First-principles data

amorphous InGaZnO4 (a-InGaZnO4), Zn atom (bonded to 4 O; 3.46 Å from the defect) at interstitial H (charge +1; as a hydroxyl; nearest metals Zn at 2.4 Å, In at 2.7 Å, In at 2.9 Å, Zn at 2.9 Å and In at 2.9 Å) by LAK on r2SCAN geometries (remark: such values missed their lab check; a learned potential made the glass; includes a lasting rearrangement of the glass) -> ⁶⁷Zn C_Q 18.9 MHz